Calculated properties

ordered In$_{0.5}$Ga$_{0.5}$N (11$\bar{2}$0) [R$\bar{3}$m, rhombohedral], thickness t = 4.7 Å
functional: r2SCAN meta-GGA
specific surface energy: 1.94 J/m2

Si$_{2}$CGe (010) [Cm, monoclinic], thickness t = 6.9 Å
functional: PET-OMat-S (machine-learned potential)
specific surface energy: 0.76 J/m2

AlB2N3 [I-4m2], (100) surface, 6.8 Å film
functional: PBEsol+D3
remark: doubtful: it includes the strain energy of another functional's geometry
specific surface energy: 2.89 J/m2

γ-triphosphorus pentanitride (100), thickness t = 3.9 Å
functional: PET-OMat-S (machine-learned potential)
specific surface energy: 2.26 J/m2

TaGeSi (0001) [P3$_{2}$12, trigonal], thickness t = 8.9 Å
functional: PET-MAD-S 1.6 (machine-learned potential)
specific surface energy: 1.98 J/m2

CoRh (010) [Amm2, orthorhombic], thickness t = 3.7 Å
functional: r2SCAN meta-GGA
remark: doubtful: it includes the strain energy of another functional's geometry
specific surface energy: 2.25 J/m2

corundum-type titanium sesquioxide (0001) [R$\bar{3}$c, rhombohedral], thickness t = 9.3 Å
functional: DFT (PBEsol)
remark: doubtful: it includes the strain energy of another functional's geometry
specific surface energy: 1.79 J/m2

Cd3MgZn2O6 [P31m], (10-10) surface, 15.2 Å film
functional: DFT (PBEsol)
specific surface energy: 0.72 J/m2

rock-salt indium(III) nitride (110), thickness t = 6.6 Å
functional: DFT (PBEsol)
specific surface energy: 1.61 J/m2

monoclinic CoSb2 [P21/c], (001) surface, 11.7 Å film
functional: PET-OMat-S (machine-learned potential)
specific surface energy: 0.73 J/m2

CuP2 [P21/c], (001) surface, 13.9 Å film
functional: PBE+D3(BJ)
remark: doubtful: it includes the strain energy of another functional's geometry
specific surface energy: 1.68 J/m2

fluorite cadmium(II) fluoride (110), thickness t = 9.7 Å
functional: PET-OMAD-S (machine-learned potential)
specific surface energy: 0.61 J/m2

TaNb2C3 [P-3m1], (10-10) surface, 5.4 Å film
functional: DFT (PBEsol)
specific surface energy: 3.52 J/m2

L12 FeNi$_{3}$ (111), thickness t = 4.1 Å
functional: MACE-MPA-0 (machine-learned potential)
specific surface energy: 1.85 J/m2

Ge3SSeTe(010) [Cm], 5.9 Å film
functional: DFT (PBEsol)
specific surface energy: 0.43 J/m2

Nb2As3P [C2/m], (100) surface, 9.2 Å film
functional: DFT (PBE)
specific surface energy: 0.93 J/m2

epsilon-iron (0001), thickness t = 5.7 Å
functional: PET-OMAD-S (machine-learned potential)
specific surface energy: 2.91 J/m2
lab value: Fe (α (bcc), Im-3m): mean surface energy = 2.2 J/m²

magnesium telluride (MgTe) [P6$_{3}$mc, hexagonal], (10$\bar{1}$0) facet, thickness t = 7.9 Å
functional: PBE+D3
remark: doubtful: it includes the strain energy of another functional's geometry
specific surface energy: 0.54 J/m2

In$_{2}$PtSr (001) [Cmcm, orthorhombic], thickness t = 15.7 Å
functional: MACE-MPA-0 (machine-learned potential)
specific surface energy: 0.74 J/m2

sodium niobium oxide (NaNbO$_{3}$) [R3c, rhombohedral], (11$\bar{2}$0) facet, thickness t = 5.5 Å
functional: PET-MAD-S 1.6 (machine-learned potential)
specific surface energy: 0.85 J/m2

FeCu (11$\bar{2}$0) [R$\bar{3}$m, rhombohedral], thickness t = 8.7 Å
functional: EAM (force field)
specific surface energy: 1.70 J/m2

wurtzite AlN [P63mc], (10-10) surface, 8.1 Å film
functional: DFT (PBEsol)
remark: doubtful: it includes the strain energy of another functional's geometry
specific surface energy: 2.25 J/m2

ordered Hf$_{0.5}$Ti$_{0.5}$N (110) [P4/mmm, tetragonal], thickness t = 4.3 Å
functional: PET-OMat-S (machine-learned potential)
specific surface energy: 1.16 J/m2

CdZnS2 [P3m1], (11-20) surface, 5.9 Å film
functional: DFT-LDA
specific surface energy: 0.53 J/m2